Crystal & Space group & Case & Method & Result \\
\hline
rhombohedral K$_5$CuSb$_2$ & R$\bar{3}$m & - & r2SCAN+rVV10 & constant-volume specific heat capacity at 298 K 0.388 J/(g K) \\
PbGa2O4 & Ama2 & at 300 K & DFT (r2SCAN) & size of cubic forces relative to harmonic forces in per cent for classical thermal motion 18; 4ph percentage of the scattering rate of heat-carrying modes 27; percentage of lattice thermal conductivity from wave-like tunnelling 25 \\
Ti6Co16Si7 & Fm-3m & - & DFT (r2SCAN) & maximum phonon wavenumber 505 cm^-1; average phonon wavenumber 256 cm^-1; Debye temperature θ$_D$ from the average phonon frequency 492 K; maximum phonon gap width Δω$_{max}$ 42 cm^-1; zero-point energy 47.7 meV/atom; constant-volume specific heat capacity at 298 K 0.442 J/(g K) \\
orthorhombic MnGaB & Cmmm & - & DFT (r2SCAN) & dω/dP of the highest-frequency phonon 2.9 cm-1/GPa; −d ln ω$_{max}$/d ln V 0.38; modulus of volume elasticity 120 GPa \\